{"formula": "LiMo2O4", "sg": "Imma", "xc": "r2SCAN+U+rVV10", "energy of formation [eV/atom]": -2.02}
{"formula": "Sr7NiRh8Te8O48", "sg": "P1", "xc": "DFT-HSE06", "energy of formation [eV/atom]": -1.42}
{"formula": "Mg3TeO6", "sg": "P21/c", "xc": "DFT-r2SCAN", "energy of formation [eV/atom]": -2.29}
{"formula": "ordered Bi2Te0.5S2.5", "sg": "P2_1/m", "xc": "r2SCAN+rVV10", "energy of formation [eV/atom]": -0.39}
{"formula": "Ba8Sr8Ti15GeO48", "sg": "Imm2", "xc": "r2SCANh", "energy of formation [eV/atom]": -3.38}
{"formula": "MgZr8", "sg": "Cmcm", "xc": "DFT-r2SCAN", "energy of formation [eV/atom]": 0.04}
{"formula": "Ba3Ta4O12", "sg": "Im-3m", "xc": "r2SCAN+rVV10", "energy of formation [eV/atom]": -3.27}
{"formula": "PbAu3O6", "sg": "R-3", "xc": "DFT-r2SCAN", "energy of formation [eV/atom]": -0.27}